Computed values

amorphous InGaZnO4, Zn atom (bonded to 4 O at 1.95 to 2.01 Å), defect-free, quenched sample 7 by r2SCAN (remark: such values missed their lab check; a learned potential made the glass) → nuclear quadrupole coupling constant C_Q of ⁶⁷Zn 20.6 MHz, asymmetry parameter of the nuclear quadrupole interaction 0.63